Calculated properties

According to PBEsol, Na_Zr (14-fold site) in Zr3Pt5 (space group P4/mmm) (1 of 12 replaced) has a density of states within about 0.4 eV of the Fermi level of 0.515 states/eV per atom. According to MS-PBEl, v_Pd (q = 0) (site 5 of 5) in ScPd14Zn (space group P4/mmm) (supercell of 32 atoms) has a density of states within about 0.4 eV of the Fermi level of 1.054 states/eV per atom. According to r²SCAN, Pd_Pt in Co7Pt (space group Fm-3m) (1 of 4 replaced) has a density of states within about 0.4 eV of the Fermi level of 0.847 states/eV per atom, a spin polarisation near the Fermi level of -71.24 %, a net spin moment of the cell of 54.55 μB and a largest spin moment on one atom of 2.004 μB. According to r²SCAN-L, L1₂-ordered Pt3Ag has a density of states within about 0.4 eV of the Fermi level of 0.902 states/eV per atom. According to rev-vdW-DF2, Hf3Co2Ga4 (space group P3) has a density of states within about 0.4 eV of the Fermi level of 0.506 states/eV per atom. At the r²SCAN+rVV10 level, Cr_Ta in 1T-tantalum disulfide (11.1% Cr-doped) shows a density of states within about 0.4 eV of the Fermi level of 0.411 states/eV per atom, a spin polarisation near the Fermi level of -4.13 %, a net spin moment of the cell of 2.5 μB and a largest spin moment on one atom of 2.624 μB. According to r²SCAN, a neutral Ca interstitial in Ca5InGa2 (space group Fmmm) (32-atom cell) has a density of states within about 0.4 eV of the Fermi level of 0.646 states/eV per atom. At the HSE06+D3(BJ) level, v_Se (q = 0) (site 2 of 2) in Hf2S2SeTe (space group P1) (supercell of 24 atoms) shows a density of states within about 0.4 eV of the Fermi level of 0.262 states/eV per atom. According to PBEsol+D3(BJ), Ag substituting for Au in AuCu2 (space group I4/mmm) (20% Ag) has a density of states within about 0.4 eV of the Fermi level of 0.280 states/eV per atom. According to r²SCAN+SOC, Zr_Ir in A15 Nb3Ir (1 of 8 replaced) has a density of states within about 0.4 eV of the Fermi level of 0.740 states/eV per atom. According to LDA, IrPt3Sb8 (space group R-3) (remark: doubtful) has a density of states within about 0.4 eV of the Fermi level of 0.413 states/eV per atom. According to HSE12s, Sn_Al in Ti3Ir2NiAl3 (space group P-62m) (1 of 9 replaced) has a density of states within about 0.4 eV of the Fermi level of 0.190 states/eV per atom.